Compound; Case; Functional; Remark; Result
TiN(111) with a full monolayer of O at the next-layer N lattice sites and 1/3 ML H bonded to O; reaction O-H* + HfI4 → O-HfI3* + HI, 0.93 nm² periodic slab model; r2SCAN+rVV10; not checked against measurements; "ΔE_rxn (separated reactants → adsorbed products) -1.05 eV; overall energy change of reaction from isolated reactants to isolated products -0.70 eV; energy of desorption of the volatile product 0.35 eV"
(110) facet of ZnF2; ligand transfer F* + HBr → Br* + HF, which hands Br to a top Zn atom (originally bonded to 5 F), in-plane supercell area: 1.65 nm2; HSE06-D3(BJ)//r2SCAN+rVV10; not checked against measurements; "ΔE_r from isolated reactants to desorbed products -0.40 eV; ΔE from separated reactants to adsorbed products, prior to desorption -1.02 eV; E_des(product) 0.62 eV; reaction energy from the separated reactants to the separated products, in the surface's lowest form found -0.50 eV"
CH3CH(ads) → CH2CH(ads) + H(ads) on Si-terminated tetragonal MoSi2(112); -; RPBE//rev-vdW-DF2; not checked against measurements; reaction energy at infinite separation of the adsorbed species -0.13 eV
CF3C(O)CC(O)CF2O* → CF3C(O)CC(O)CFO* + F* on Cu(111); -; rev-vdW-DF2; not checked against measurements; reaction energy at infinite separation of the adsorbed species -0.41 eV
surface reaction CH3CH2CH2CH3_ads → CH3CH2CH2CH2_ads + H_ads on single-crystal Ru(10-15); -; r2SCAN+rVV10//rev-vdW-DF2; not checked against measurements; reaction energy at infinite separation of the adsorbed species -0.36 eV
Mo(NH)(PF3)3* decomposition to MoN(PF3)3* + H* over Mo/N-terminated β-Mo2N(001); -; optB88-vdW//rev-vdW-DF2; "this method puts whole depositions too far uphill; the program warned about an electronic state"; reaction energy at infinite separation of the adsorbed species 0.34 eV
amorphous HfO2 with 6.7 OH per 100 Å² of surface; "reaction O-[C3H9Si]* + Hf(NMe2)4 → O-Hf(NMe2)3* + [C3H9Si]NMe2 (Hf(NMe2)4 = tetrakis(dimethylamido)hafnium) at a full inhibitor layer of methoxytrimethylsilane (bound by SiMe3(OMe) + H* → SiC3H9* + CH4O; 2.5 per nm²), 1.19 nm² periodic slab model"; HSE06-D3(BJ)//r2SCAN+rVV10; "not checked against measurements; one patch of a glass that a learned potential made; other bonds change too"; "ΔE_rxn (separated reactants → adsorbed products) -0.29 eV; overall energy change of reaction from isolated reactants to isolated products -0.28 eV"
amorphous TiO2 with 4.1 OH per 100 Å² of surface; "reaction [C4H9S]* + MoCl5 → Cl* + [C4H9S]MoCl4 at a full inhibitor layer of butanethiol (bound by BuSH + OH* → C4H9S* + H2O; 2.7 per nm²), less one molecule per cell,, 1.46 nm² periodic slab model"; HSE06-D3(BJ)//r2SCAN+rVV10; "not checked against measurements; in the adsorbed product the ligand only bridges to the surface; one patch of a glass that a learned potential made"; ΔE_rxn (separated reactants → adsorbed products) -1.58 eV
SiClOCH(CH3)2* → CH3CH(CH3)O* + SiCl* on the Si-terminated C49-TiSi2(021) surface (a < c < b); -; r2SCAN+rVV10//rev-vdW-DF2; not checked against measurements; reaction energy at infinite separation of the adsorbed species -0.70 eV
loss of one H atom from adsorbed CH3CHCH to the surface, forming CH3CCH* and H*, on Si-terminated Mo3Si(110); -; RPBE//rev-vdW-DF2; not checked against measurements; reaction energy at infinite separation of the adsorbed species 0.43 eV
Si(111) with every top Si atom bearing a single H; etch step (*Si)GeBr3 → *SiBr + GeBr2(g) (GeBr2 leaving), in-plane supercell area: 1.15 nm2; HSE06-D3(BJ)//r2SCAN+rVV10 with a CCSD(T) cluster correction; r2SCAN+rVV10 missed its lab check on desorption; "energy change of reaction through to fully separated products 0.85 eV; E_des(product) 0.44 eV"
amorphous Ta2O5 with 4.7 OH per 100 Å² of surface; reaction O-H* + RuCpEt(CO)2 → O-Ru(C5H5)(CO)2* + C2H6 (RuCpEt(CO)2 = dicarbonyl(cyclopentadienyl)(ethyl)ruthenium), 1.27 nm² periodic slab model; optB88-vdW//r2SCAN+rVV10; "not checked against measurements; one patch of a glass that a learned potential made; the slab has a lower form"; "ΔE_rxn (separated reactants → adsorbed products) -1.71 eV; overall energy change of reaction from isolated reactants to isolated products -1.40 eV; ΔE_rxn (separated reactants → separated products, surface annealed) -1.52 eV; energy of desorption of the volatile product 0.32 eV"
the reaction CH3NH2* → CH3NH* + H* on Mo(321); -; r2SCAN+rVV10//rev-vdW-DF2; not checked against measurements; reaction energy at infinite separation of the adsorbed species -1.39 eV
H-terminated 4H-SiC(0001) with bilayer steps; reaction H* + H* → H2(g) (recombinative desorption) at an atom of a step's edge and a top atom bonded to it (C-H and Si-H), 2.62 nm² simulation cell; r2SCAN+rVV10; not checked against measurements; "net reaction energy to the desorbed, separated products 3.03 eV; energy change of reaction up to the adsorbed products 2.92 eV; energy required to desorb the gaseous product 0.12 eV"
bare rutile SnO2(110); etch step HBr(g) → Br (on 1 Sn) + H (on 1 O) (HBr splitting its H-Br bond, starting over Sn and O), 1.29 nm² cell; rev-vdW-DF2//r2SCAN+rVV10; "not checked against measurements; sensitive to the slab's thickness"; reaction energy from separated reactants to product -2.30 eV
reaction Ti(N(CH3)2)2* + H* → Ti(N(CH3)2)* + HN(CH3)2* on Si-terminated TiSi(210) (axes b < c < a); -; optB88-vdW//rev-vdW-DF2; this method puts whole depositions too far uphill; reaction energy at infinite separation of the adsorbed species 0.66 eV
amorphous SiO2 with 4.1 OH per 100 Å² of surface; "reaction O-[C3H9Si]* + Mo(NtBu)2(NMe2)2 → O-Mo(NtBu)2(NMe2)* + [C3H9Si]NMe2 (Mo(NtBu)2(NMe2)2 = bis(tert-butylimido)bis(dimethylamido)molybdenum) at a full inhibitor layer of (dimethylamino)trimethylsilane (bound by SiMe3(NMe2) + H* → SiC3H9* + C2H7N; 2.8 per nm²), less one molecule per cell,, 1.45 nm² periodic slab model"; rev-vdW-DF2//r2SCAN+rVV10; "not checked against measurements; one patch of a glass that a learned potential made; the slab has a lower form"; "ΔE_rxn (separated reactants → adsorbed products) 1.22 eV; overall energy change of reaction from isolated reactants to isolated products 0.50 eV"
bare monoclinic ZrO2(001); etch step HCl(g) → Cl (on 2 Zr) + H (on 1 O) (HCl splitting its H-Cl bond, starting over Zr and O), 1.07 nm² cell; RPBE//r2SCAN+rVV10; "not checked against measurements; the surface is metastable, as it has a lower form"; reaction energy from separated reactants to product -0.80 eV
amorphous-phase Y2Si2O7; reaction Y-O + H2O → Y-OH + H-O of one molecule with one Y-O bond, lowest located in a site search for this bond type; r2SCAN+rVV10; "this method missed its lab check on reaction energies; a learned potential made the glass; the search is unsure in glasses with a metal; the attacked bond doesn't fully break"; Δ_rE relative to the infinitely separated molecule and glass, negative if exoergic -1.73 eV
the reaction CH3C(CH)CH3* → CH3C(C)CH3* + H* on W(110); -; rev-vdW-DF2; not checked against measurements; reaction energy at infinite separation of the adsorbed species -0.51 eV
clean GaN(10-10) surface; "reaction NH3(g) → NH2* + H* (dissociative adsorption; NH2 goes to the Al atom and H to the N atom) at two bonded surface atoms (bare Al and bare N), 1.32 nm² simulation cell"; ωB97M-V//r2SCAN+rVV10; "not checked against measurements; a state may be no true minimum"; reaction energy relative to the separated reactants -2.34 eV
CCHCH2CCCHCHC* dissociation into CCH2CHC* and CCHCHC* on Rh(211); -; rev-vdW-DF2; not checked against measurements; reaction energy at infinite separation of the adsorbed species -0.07 eV
Al(C2H5)2Cl(a) → Al(C2H5)Cl(a) + C2H5(a), NiAl(110), Al/Ni termination; -; RPBE//rev-vdW-DF2; this method puts whole depositions too far uphill; reaction energy at infinite separation of the adsorbed species 0.05 eV
the reaction CHOH* → CH* + OH* on Al-terminated RuAl(100); -; RPBE//rev-vdW-DF2; not checked against measurements; reaction energy at infinite separation of the adsorbed species -1.52 eV